First-principles data

Task: estimate the DFT (PBEsol) result for CuSnBi [F4̄3m, #216].
Answer: B0 70 GPa

Task: estimate the TPSS result for Pt₂AuCu [P4/mmm, #123].
Answer: theoretical Eg 0.00 eV

Task: estimate the DFT-LDA result for NbWSi2C4 [P3m1].
Answer: electronic DOS in a window of about ±0.2 eV centered on the Fermi energy 0.369 states/eV per atom

Task: estimate the r2SCAN meta-GGA result for InAl₆N₇ [R3m, #160] (uniaxial strain ∥ [0001]: +1%).
Answer: energy relative to the unstrained structure 1.434 meV/atom and uniaxial stress (tension positive) 4.139 GPa

Task: estimate the B3LYP result for CaMgSe₂ [P4/mmm, #123] (biaxially strained by -1.5% in the (100) plane).
Answer: theoretical minimum direct band gap 2.672 eV

Task: estimate the rVV10 result for aluminium trichloride (AlCl₃) [R3̄, #148] (remark: without LO-TO splitting).
Answer: highest-frequency Γ mode without LO–TO splitting 422 cm^-1

Q: What does PBEsol on HSE06 bands with spin–orbit coupling give for TaIrSn [F-43m]?
A: The isotropically averaged electron mobility μe at 300 K is 385.0 cm² V⁻¹ s⁻¹ and the μp at 300 K (isotropic average) is 76.26 cm² V⁻¹ s⁻¹.

Task: estimate the HLE17 result for ordered In₀.₅Al₀.₅BP₂ [Pmm2, #25] (remark: doubtful).
Answer: hole effective mass (harmonic mean over directions) 0.484 m₀

Task: estimate the DFT (PBEsol) result for Be₅Pd [F4̄3m, #216].
Answer: resistivity ρ at 300 K 26.1 micro-ohm cm

Q: What does DFT (PBEsol) give for SnFBr [P4/nmm, #129]?
A: The mean atomic volume is 20.9 Å^3/atom.

Q: What does DFT (PBEsol) give for hexagonal LiO [P63/mmc]?
A: The enthalpy of formation is -1.45 eV atom⁻¹.
Experiment gives LiO (P63/mmc) a formation enthalpy of -634.3 kJ/mol for Li2O2 (298.15 K).

Task: estimate the SOGGA result for Ti₄Zr₄Bi₃Sb [Amm2, #38].
Answer: enthalpy of formation -0.32 eV atom⁻¹

Q: What does DFT (PBEsol) give for V₂B₃ [Cmcm, #63] (biaxially strained by -2% in the (001) plane)?
A: The electronic DOS in a window of about ±0.2 eV centered on the Fermi energy is 0.373 states/eV per atom, the energy relative to the unstrained structure is 14.82 meV/atom and the average in-plane normal stress (+ tensile, − compressive) is -15.22 GPa.

Task: estimate the HSE06 hybrid DFT result for Ta₅Mo₂ [I4/mmm, #139].
Answer: electronic DOS in a window of about ±0.2 eV centered on the Fermi energy 0.915 states/eV per atom

Task: estimate the r2SCAN+D3(BJ) result for ordered MgSe₀.₂Te₀.₈ [I4̄m2, #119].
Answer: enthalpy of formation -1.11 eV atom⁻¹

Q: What does r2SCAN+rVV10 give for Ca₃Tl₃SeS₂Cl₃ [Cm, #8]?
A: The theoretical Eg is 2.81 eV.